{"formula": "scandium fluoride (ScF3)", "sg": "Cmmm", "xc": "r2SCAN+rVV10", "net moment [μB per atom]": 0.00}
{"formula": "intermetallic MnFeNiPt2", "sg": "Cm", "xc": "DFT (r2SCAN)", "net moment [μB per atom]": 1.68}
{"formula": "Li2SiTeO6", "sg": "R3", "xc": "r2SCAN+rVV10", "net moment [μB per atom]": 0.00}
{"formula": "Hf4B2O11", "sg": "P1", "xc": "DFT (PBE)", "net moment [μB per atom]": 0.00}
{"formula": "barium iridium germanide (BaIrGe3)", "sg": "I4mm", "xc": "DFT (PBE)", "net moment [μB per atom]": 0.00}
{"formula": "bismuth hafnium sulfide (Bi2Hf2S7)", "sg": "P-3m1", "xc": "r2SCAN+rVV10", "net moment [μB per atom]": 0.00}
{"formula": "Ca2YH7", "sg": "Immm", "xc": "DFT (PBE)", "net moment [μB per atom]": 0.00}
{"formula": "LaMgBeH7", "sg": "P41", "xc": "DFT (r2SCAN)", "net moment [μB per atom]": 0.00}
{"formula": "Ni6CoO8", "sg": "Immm", "xc": "DFT (r2SCAN)", "net moment [μB per atom]": 0.07}
{"formula": "Mg4O(SO4)3", "sg": "I-43m", "xc": "DFT (PBE)", "net moment [μB per atom]": 0.00}
{"formula": "chabazite-type AlPO4", "xc": "DFT (r2SCAN)", "net moment [μB per atom]": 0.00}
{"formula": "manganese titanium nitride (MnTi2N2)", "sg": "P4/nmm", "xc": "DFT (r2SCAN)", "net moment [μB per atom]": 0.00}
{"formula": "cesium manganese sulfide (Cs2Mn3S4)", "sg": "Ibam", "xc": "DFT (r2SCAN)", "net moment [μB per atom]": 0.00}
{"formula": "MnTi4N5", "sg": "I4/m", "xc": "DFT (r2SCAN)", "net moment [μB per atom]": 0.00}
{"formula": "Ba4OSeI4", "sg": "I222", "xc": "DFT (r2SCAN)", "net moment [μB per atom]": 0.00}
{"formula": "Rb4CO2(C2O4)2", "sg": "P2/m", "xc": "DFT (r2SCAN)", "net moment [μB per atom]": 0.00}
{"formula": "NaBC3", "sg": "Cmmm", "xc": "DFT (r2SCAN)", "net moment [μB per atom]": 0.00}
{"formula": "sodium nickel tin oxide (Na4Ni2Sn5O14)", "sg": "C2", "xc": "r2SCAN+U", "net moment [μB per atom]": 0.00}
{"formula": "K2Sr3O4", "sg": "R-3m", "xc": "DFT (r2SCAN)", "net moment [μB per atom]": 0.00}
{"formula": "cesium iron ruthenium arsenide (CsFeRuAs2)", "sg": "P4/nmm", "xc": "DFT (PBE)", "net moment [μB per atom]": 0.00}
{"formula": "TlInF4", "sg": "Pmma", "xc": "hybrid DFT (HSE06)", "net moment [μB per atom]": 0.00}
{"formula": "titanium chromium boride (TiCrB8)", "sg": "Pmmm", "xc": "DFT (r2SCAN)", "net moment [μB per atom]": 0.00}
{"formula": "LiPd6B", "sg": "R-3", "xc": "DFT (r2SCAN)", "net moment [μB per atom]": 0.00}
{"formula": "Gd2SnI2", "sg": "P-3m1", "xc": "r2SCAN+rVV10", "net moment [μB per atom]": 0.00}